First-principles data

| Formula | Case | Theory | Remark | ¹⁷O quadrupole coupling C_Q (eQV_zz/h) [MHz] | EFG tensor asymmetry |
|---|---|---|---|---|---|
| a-InGaZnO4 cooled at a rate of 270 × 10¹² K/s | O atom (bonded to 1 In, 1 Ga and 2 Zn at 1.83 to 2.24 Å), defect-free, melt-quenched sample 3 | r2SCAN | such values missed their lab check; a learned potential made the glass | 2.76 | 0.49 |